Crystal	Symmetry	Case	Method	Result	lab value
AlTe	P63/mmc, No. 194	-	r2SCAN	electron-phonon coupling λ with 0.1 electrons per atom in r2SCAN 0.85; logarithmic mean energy of the phonons that couple with 0.1 electrons per atom in r2SCAN 10.2 meV; superconducting temperature by anisotropic theory with 0.1 electrons per atom in r2SCAN 5.8 K; superconducting temperature with 0.1 electrons per atom in r2SCAN 5.8 K	-
ScAgAl2	P4/mmm	(221) surface	r2SCAN	surface energy 1.33 J/m²	-
MgFe2Mo2O8Cl2	C2/m	-	r2SCAN	depth of absorption at 30.4 nm by TDDFT 26.2 nm; depth of absorption at 58.4 nm by TDDFT 12.3 nm; reflectance at 30.4 nm by TDDFT 0.29 %; reflectance at 58.4 nm by TDDFT 4.66 %	-
GaAs	I4/mmm	-	r2SCAN	energy of formation 0.01 eV per atom	GaAs (F-43m): formation enthalpy = -71 kJ/mol (298 K)
Er4Si3	I-43d	-	Boltzmann equation in the hybrid HSE06	mean width of the phonons, as a share of their frequency, in HSE06 at 300 K 1.1 %	-
MgSnSb2	I41/amd, No. 141	-	r2SCAN+rVV10	density 5.92 g/cm³; energy above competing phases 122 meV/atom; cohesive energy 2.81 eV/atom; states at Fermi level 0.64 per eV per atom	-
zinc-blende CdTe	-	carriers: both	PBEsol, with HSE06's band energies	hole mobility from full matrix elements, along the best axis 97 cm²/(V s); weighted hole mobility, the mobility times the density-of-states mass to the power 3/2 72 cm²/(V s); momentum relaxation time of holes 31 fs; size of the Seebeck coefficient with 10¹⁸ holes per cm³, by that model 450 μV/K; acoustic phonons' share of the holes' resistance, to the nearest 5% 10 %; holes' density-of-states mass on HSE06's bands 0.82 mₑ	-
BaZr4Te8	R-3m, No. 166	-	r2SCAN+rVV10	volume 35.9 Å³ per atom	-
FeB-type HfSi	Pnma, No. 62	-	r2SCAN	net moment 0.00 μB per atom	-
BaCu8Mg2V6O26	Pm	-	harmonic phonons (r2SCAN+U, with PBEsol+U's Born charges)	lowest optical phonon at Γ (negative if imaginary) by r2SCAN+U -28 cm⁻¹; highest phonon at Γ without the LO shift by r2SCAN+U 970 cm⁻¹; lowest phonon among the waves that double the cell (negative if imaginary) by r2SCAN+U -31 cm⁻¹; most imaginary phonon (negative, or 0 if there is none) by r2SCAN+U -31 cm⁻¹; top of the phonon spectrum by r2SCAN+U 1003 cm⁻¹	-
TaNb2In	Cmmm, No. 65	-	r2SCAN	volume 18.9 Å³ per atom	-
InSnBr3	R3c, No. 161	-	r2SCAN+rVV10	density 4.65 g/cm³; cohesive energy 2.87 eV/atom	-